DFT results

[r2SCAN] rhombohedral RbScSiO4 (R-3, no. 148): total magnetic moment per atom = 0.0 μB/atom
[r2SCAN] tetragonal BaSr2WO6 (I-4, no. 82): total magnetic moment per atom = 0.0 μB/atom
[r2SCAN] Mo (Im-3m): total magnetic moment per atom = 0.0 μB/atom
[r2SCAN+D4] PH4Cl3 (Cmc21): total magnetic moment per atom = 0.0 μB/atom
[r2SCAN] hexagonal Na3ScO3 (P6_3/mcm, no. 193): total magnetic moment per atom = 0.0 μB/atom
[r2SCAN] tetragonal ScGa (P4/mmm, no. 123): total magnetic moment per atom = 0.0 μB/atom
[HSE06] orthorhombic CsCdAuS2 (Cmme, no. 67): total magnetic moment per atom = 0.0 μB/atom
[r2SCAN+rVV10] rhombohedral CsMn2Be2As3 (R-3m, no. 166): total magnetic moment per atom = 0.0 μB/atom